Relaxed structures from a DFT study of one HF molecule in amorphous GeS2

They can include metastable forms, forms that only their symmetry keeps from distorting, and reference structures, such as a clean host or a free molecule. Many lattices were held, and may come from another functional. Learned potentials proposed many of the starting structures, and made any amorphous part.

A cell of the film with one added HF (1 F, 34 Ge, 1 H and 68 S atoms), relaxed in r2SCAN+rVV10:
104
Lattice="13.7177 0.3392 -0.3942 0.3244 13.7285 0.0822 -0.3886 0.0841 14.7193" pbc="T T T"
Ge 4.298 10.209 -0.052
S 13.068 2.558 0.141
S 10.056 8.087 0.114
S 12.771 10.092 0.085
S 2.167 10.762 0.208
Ge 4.936 7.479 0.401
S 2.883 6.565 0.62
S 6.86 6.415 0.73
S 10.318 4.498 0.907
Ge 8.668 13.227 0.933
Ge 8.634 3.093 1.217
S 13.032 6.649 1.295
S 9.394 11.22 1.344
S 2.514 0.433 1.398
S 9.926 1.081 1.408
S 4.476 3.47 1.432
Ge 11.89 8.578 1.375
S 6.477 0.458 1.621
S 5.128 9.231 1.771
S 13.252 13.039 2.134
Ge 0.435 1.069 2.294
Ge 3.38 5.205 2.288
S 11.17 3.937 2.678
S 7.612 3.688 3.094
Ge 11.61 13.826 3.286
S 1.625 4.36 3.386
S 9.287 6.841 3.353
S 11.785 9.306 3.482
Ge 0.381 6.189 3.647
S 4.864 6.175 3.661
Ge 6.385 0.287 3.83
Ge 9.432 4.707 3.919
S 1.565 8.023 4.135
S 4.569 1.514 4.155
S 6.16 11.888 4.194
S 10.473 12.156 4.205
S 11.858 1.725 4.617
Ge 11.044 7.502 4.558
S 12.728 6.084 4.972
Ge 3.541 7.416 5.004
S 8.036 1.105 5.099
S 3.931 9.669 5.306
Ge 9.427 13.043 5.962
S 9.661 4.389 6.109
S 6.806 6.853 6.232
S 0.202 12.069 6.247
Ge 12.372 0.427 6.372
Ge 4.622 1.747 6.358
Ge 6.216 11.861 6.404
S 10.184 8.076 6.533
S 2.46 2.183 6.63
S 6.088 3.423 6.804
S 3.302 6.232 6.886
Ge 8.846 6.323 6.947
S 8.322 11.419 7.021
S 4.882 10.136 7.07
Ge 5.375 5.485 7.312
S 10.825 13.659 7.551
S 5.831 13.766 7.598
S 13.313 1.704 7.932
Ge 0.94 11.547 8.292
Ge 1.812 1.037 8.431
S 1.46 9.386 8.389
S 2.785 12.672 8.78
S 13.403 5.008 8.997
S 10.367 3.144 9.12
S 9.051 6.308 9.16
S 5.361 5.893 9.511
S 12.012 8.429 9.517
S 13.121 11.948 9.541
S 2.671 2.325 10.008
Ge 0.016 9.484 10.101
Ge 7.372 5.227 10.205
S 7.129 3.008 10.405
Ge 12.041 3.896 10.373
Ge 13.025 6.669 10.433
S 9.444 13.719 10.478
Ge 9.188 2.2 10.739
S 12.967 2.039 11.181
F 5.067 12.909 11.152
S 1.314 7.023 11.575
S 11.666 5.561 11.827
H 4.959 12.564 12.03
Ge 2.351 1.63 12.116
S 0.917 8.982 12.079
S 7.882 6.203 12.172
S 9.613 10.676 12.26
Ge 9.805 12.891 12.511
S 1.705 13.384 12.52
S 4.506 5.188 12.724
S 9.881 2.811 12.76
S 4.365 1.654 13.096
Ge 11.815 1.725 13.091
Ge 11.305 9.023 13.08
S 1.523 3.419 13.211
S 4.333 8.666 13.197
S 11.787 13.244 13.414
S 7.911 13.583 13.489
Ge 6.508 5.232 13.625
Ge 3.595 3.554 13.97
S 6.947 3.089 14.147
Ge 8.168 10.052 14.247
S 4.759 12.264 14.182
Ge 2.582 12.891 14.52

A cell of the film with one added HF (1 F, 34 Ge, 1 H and 68 S atoms), relaxed in r2SCAN+rVV10:
104
Lattice="13.7177 0.3392 -0.3942 0.3244 13.7285 0.0822 -0.3886 0.0841 14.7193" pbc="T T T"
S 13.084 2.509 0.135
S 10.04 8.045 0.146
S 12.749 10.059 0.1
S 2.174 10.763 0.171
Ge 4.958 7.488 0.38
S 2.91 6.561 0.609
S 6.871 6.403 0.73
S 10.321 4.424 0.89
Ge 8.678 13.18 0.948
Ge 8.629 3.034 1.206
S 13.052 6.603 1.257
S 2.543 0.406 1.414
S 9.937 1.022 1.431
S 4.528 3.475 1.424
Ge 11.896 8.522 1.385
S 9.385 11.17 1.368
S 6.472 0.41 1.607
S 5.145 9.251 1.73
S 13.287 12.981 2.113
Ge 0.458 1.023 2.291
Ge 3.412 5.199 2.274
S 11.176 3.863 2.656
S 7.617 3.641 3.084
S 1.666 4.309 3.34
Ge 11.653 13.752 3.284
S 9.306 6.786 3.369
S 11.834 9.212 3.508
Ge 0.387 6.111 3.618
S 4.882 6.175 3.658
Ge 6.394 0.259 3.817
Ge 9.447 4.646 3.905
S 1.55 7.955 4.136
S 4.595 1.51 4.158
S 6.142 11.864 4.173
S 10.548 12.077 4.231
S 11.92 1.641 4.623
Ge 11.092 7.397 4.565
S 12.714 5.894 4.879
Ge 3.531 7.374 5.006
S 8.078 1.047 5.065
S 3.886 9.638 5.323
Ge 9.455 12.984 5.949
S 9.675 4.311 6.096
S 6.851 6.813 6.22
Ge 12.394 0.368 6.406
Ge 4.651 1.737 6.36
Ge 6.224 11.823 6.376
S 0.254 11.976 6.412
S 2.489 2.195 6.633
S 10.275 7.967 6.558
S 6.123 3.392 6.834
S 3.327 6.185 6.89
Ge 8.884 6.253 6.941
S 8.328 11.361 6.99
S 4.878 10.114 7.062
Ge 5.408 5.467 7.307
F 0.297 7.307 7.339
H 0.709 8.111 7.64
S 10.833 13.604 7.562
S 5.877 13.741 7.571
S 13.308 1.704 7.935
Ge 1.816 1.132 8.468
Ge 1.001 11.63 8.489
S 1.683 9.519 8.792
S 13.261 5.074 8.875
S 2.842 12.788 8.882
S 10.342 3.093 9.109
S 9.075 6.259 9.157
S 5.388 5.886 9.505
S 12.026 8.586 9.55
S 13.173 12.044 9.724
S 2.595 2.448 10.058
Ge 7.387 5.205 10.214
Ge 11.996 3.94 10.331
Ge 12.972 6.72 10.339
S 7.122 2.99 10.43
Ge 0.042 9.575 10.353
S 9.402 13.685 10.483
Ge 9.178 2.165 10.743
S 12.987 2.123 11.163
S 1.292 6.995 11.483
S 11.64 5.623 11.771
Ge 2.273 1.702 12.163
S 7.91 6.183 12.177
S 0.881 8.85 12.286
S 9.613 10.647 12.271
Ge 9.812 12.861 12.513
S 1.634 13.457 12.562
S 4.534 5.185 12.711
S 9.891 2.786 12.753
S 4.314 1.654 13.091
Ge 11.837 1.717 13.063
Ge 11.278 8.974 13.105
S 4.361 8.654 13.17
S 1.519 3.501 13.278
S 11.825 13.224 13.344
S 7.932 13.558 13.506
Ge 6.528 5.217 13.627
Ge 3.615 3.575 13.975
S 6.946 3.062 14.131
S 4.741 12.264 14.066
Ge 8.16 10.014 14.264
Ge 2.609 12.893 14.506
Ge 3.925 10.309 14.614

A cell of the film with one added HF (1 F, 34 Ge, 1 H and 68 S atoms), relaxed in r2SCAN+rVV10:
104
Lattice="13.7177 0.3392 -0.3942 0.3244 13.7285 0.0822 -0.3886 0.0841 14.7193" pbc="T T T"
S 10.083 8.064 0.021
S 12.818 10.064 0.051
S 13.022 2.555 0.152
S 2.185 10.773 0.31
Ge 4.92 7.486 0.372
S 2.872 6.569 0.634
S 6.845 6.407 0.668
S 10.262 4.488 0.851
Ge 8.647 13.194 0.884
Ge 8.584 3.077 1.169
S 13.037 6.621 1.252
Ge 11.887 8.551 1.307
S 9.401 11.199 1.297
S 2.509 0.468 1.373
S 9.886 1.066 1.372
S 4.474 3.473 1.414
S 6.438 0.4 1.57
S 5.173 9.23 1.737
S 13.251 13.042 2.106
Ge 0.438 1.073 2.287
Ge 3.385 5.202 2.281
S 11.126 3.932 2.618
S 7.574 3.677 3.053
Ge 11.599 13.831 3.238
S 9.255 6.836 3.3
S 1.635 4.359 3.39
S 11.765 9.289 3.414
Ge 0.367 6.177 3.608
S 4.882 6.197 3.63
Ge 6.361 0.249 3.778
Ge 9.396 4.702 3.867
S 4.534 1.455 4.136
S 1.554 8.019 4.093
S 6.152 11.845 4.163
S 10.487 12.151 4.172
Ge 11.016 7.496 4.499
S 11.817 1.761 4.552
S 12.703 6.083 4.927
S 8.012 1.082 5.036
Ge 3.532 7.421 4.952
S 3.844 9.662 5.408
Ge 9.433 13.046 5.915
S 9.64 4.387 6.06
S 6.781 6.835 6.195
S 0.208 12.171 6.186
Ge 12.356 0.505 6.327
Ge 4.636 1.72 6.333
Ge 6.242 11.834 6.365
S 10.151 8.079 6.472
S 2.497 2.233 6.649
S 6.13 3.385 6.73
S 3.285 6.053 6.736
Ge 8.83 6.319 6.905
S 8.349 11.413 6.984
S 4.941 10.1 7.083
Ge 5.391 5.422 7.261
S 10.809 13.72 7.5
S 5.843 13.734 7.567
S 13.296 1.791 7.886
Ge 0.896 11.597 8.23
S 1.448 9.453 8.283
Ge 1.785 1.087 8.428
H 2.431 6.709 8.579
S 2.742 12.713 8.754
S 10.386 3.169 9.095
S 9.022 6.311 9.119
S 13.53 5.048 9.236
F 2.036 6.825 9.437
S 12.05 8.348 9.409
S 13.052 11.92 9.444
S 5.326 5.828 9.452
S 2.641 2.325 10.044
Ge -0.007 9.459 9.99
Ge 7.352 5.204 10.157
S 7.136 2.983 10.345
Ge 12.021 3.919 10.408
S 9.467 13.71 10.435
Ge 12.956 6.711 10.621
Ge 9.202 2.192 10.694
S 12.919 2.036 11.19
S 11.499 5.542 11.855
Ge 2.237 1.642 12.15
S 7.825 6.189 12.121
S 0.681 9.241 12.099
S 9.639 10.67 12.213
S 0.9 7.203 12.291
Ge 9.804 12.882 12.476
S 1.613 13.39 12.561
S 9.834 2.773 12.743
S 4.45 5.178 12.685
Ge 11.392 9.053 12.995
S 4.274 1.641 13.097
Ge 11.781 1.714 13.102
S 1.459 3.452 13.248
S 4.252 8.665 13.18
S 11.766 13.232 13.416
S 7.894 13.551 13.439
Ge 6.455 5.211 13.575
Ge 3.551 3.561 13.959
S 6.892 3.065 14.103
S 4.719 12.261 14.069
Ge 8.187 10.026 14.188
Ge 2.586 12.883 14.523
Ge 3.914 10.313 14.654
